Calculated properties

Sr6CuN (C2/m), on the lattice of Sr6AuN
functional: GGA-PBEsol
minimum optical phonon frequency ω_min at the Γ point (imaginary modes negative): 50.42 cm-1

Pt₃Tl (Pm3̄m, No. 221)
functional: PET-OMAD-S (machine-learned potential)
K_0: 206 GPa

WPd₂ (Immm, No. 71), (001)-plane biaxial strain: +3%
functional: GGA-PBEsol
minimum optical phonon frequency ω_min at the Γ point (imaginary modes negative): 101.6 cm-1

MnAlTe (F4̄3m, No. 216), same cell size and shape as MnRhTe
functional: MACE-MPA-0 (machine-learned potential)
remark: without LO-TO splitting
highest-frequency Γ mode without LO–TO splitting: 197 cm-1